{"compound": "trigonal ordered Ga0.5Al0.5Se0.5S0.5", "space_group": "P-3m1", "system": "isolated sheet, 2 layers", "method": "HSE06+D3", "computed band gap Eg [eV]": 2.54}
{"compound": "In2SnS", "space_group": "I-42d", "system": "(110) surface, 6.6 Å film", "method": "DFT-HSE06", "computed band gap Eg [eV]": 0.70}
{"compound": "rhombohedral YCsSe2", "space_group": "R-3m", "method": "DFT-PBEsol", "K0 [GPa]": 39}
{"compound": "tetragonal triuranium silicide", "experiment": "band gap = 0 eV (metallic, no gap)", "method": "DFT-HSE06", "computed band gap Eg [eV]": 0.00}
{"compound": "PbFCl-type NdSF", "system": "(100)-oriented surface, 3.9 Å film", "method": "HSE12", "electron affinity (EA) [eV]": 2.75}
{"compound": "BaRhSbO6", "space_group": "P312", "system": "Pt substituting for Rh, 1 in 6", "method": "DFT-r2SCAN", "computed largest energy gap near the Fermi level [eV]": 0.223, "computed HOMO-LUMO gap [eV]": 0.000}
{"compound": "potassium cuprate(III)", "system": "(100)-oriented film, about 9 Å thick, with Rb for the outermost K", "method": "HISS", "E_vac − E_VBM [eV]": 5.38}
{"compound": "monoclinic La3Pd2Ni7", "space_group": "C2/m", "system": "gold-on-palladium substitution (Au_Pd), 1 in 6", "method": "DFT-r2SCAN", "density of states within about 0.4 eV of the Fermi energy [states/eV per atom]": 0.723}
{"compound": "trigonal Y6RhTe2", "space_group": "P31m", "system": "chlorine-on-tellurium substitution (Cl_Te), 1 in 6", "method": "TM", "remark": "doubtful: the cells may differ in a second way, such as a distortion that only some of them made, so their differences needn't come from the stated change", "density of states within about 0.4 eV of the Fermi energy [states/eV per atom]": 0.976}
{"compound": "Ti6FeGe2", "space_group": "P-62m", "system": "neutral Fe-on-Ge antisite, 27-atom cell, from the pure elements", "method": "MACE-MPA-0 (machine-learned potential)", "remark": "doubtful: it relaxed to a cell whose proportions differ from the given one's by over 8%", "energy of formation [eV]": 2.08}
{"compound": "LaRuGe", "space_group": "P4/nmm", "system": "(100) surface, 12.9 Å film", "method": "DFT-HSE06", "computed band gap Eg [eV]": 0.00}
{"compound": "rhombohedral Ag4CoIr3Te8", "space_group": "R-3m", "method": "MACE-MPA-0 (machine-learned potential)", "Voigt–Reuss–Hill shear modulus [GPa]": 20.79, "Young's modulus (Voigt–Reuss–Hill average) [GPa]": 56.64, "elastic constant C11 [GPa]": 96.06, "elastic constant C12 [GPa]": 44.28, "elastic constant C13 [GPa]": 46.46, "elastic constant C33 [GPa]": 171.8}